DFT results

Compound; Symmetry; Case; Theory; Remark; Substitution energy [eV]
Mo5Si3; C2/c; Hf substituting for Mo (15-fold site), 1 in 20; MACE-MPA-0 (machine-learned potential); -; -0.64
TiTaGe; No. 157; Nb at the Ti position (Nb_Ti), on 1 of 9 sublattice sites; PET-MAD-S 1.6 (machine-learned potential); -; 0.59
In6Te2Se3S; P3m1; Pb substituting for In (site 6 of 6), 1 in 18; N12; doubtful: it includes the strain energy of another functional's geometry; 1.05
ordered Cd0.5Hg0.5Se0.25Te0.75; No. 25; Bi at the Te position (Bi_Te) (site 1 of 2), on 1 of 12 sublattice sites; vdW-DF3-opt2; doubtful: it includes the strain energy of another functional's geometry; 1.38
Sr3Cu2O7; I4/mmm; Ba substituting for Sr (9-fold site), 1 in 12; rev-vdW-DF2; doubtful: it includes the strain energy of another functional's geometry; 0.49
TaTi4C5; No. 87; F at the C position (F_C) (next to 2 Ta and 4 Ti), on 1 of 15 sublattice sites; PET-MAD-S 1.6 (machine-learned potential); -; -3.17
Pt2Se3Te; C2/m; Sb substituting for Pt (next to 5 Se and 1 Te), 1 in 12; MACE-MPA-0 (machine-learned potential); doubtful: it includes the strain energy of another functional's geometry; 0.71
LaLu2TaO7; Cmcm; Nb substituting for Ta, 1 in 4; HSE06 hybrid DFT; doubtful: it includes the strain energy of another functional's geometry; 0.79
BaMg2; No. 194; Sr at the Ba position (Sr_Ba), on 1 of 12 sublattice sites; optB88-vdW; doubtful: it includes the strain energy of another functional's geometry; 0.03
germanium disulfide (GeS2); No. 137; Te at the S position (Te_S), on 1 of 16 sublattice sites; rVV10; -; 0.96
α-molybdenum diboride; -; F at the B position (F_B), on 1 of 16 sublattice sites; r2SCAN meta-GGA; -; 1.51
PtCu3; No. 139; Au at the Cu position (Au_Cu) (site 2 of 2), on 1 of 24 sublattice sites; optB88-vdW; doubtful: it includes the strain energy of another functional's geometry; 0.44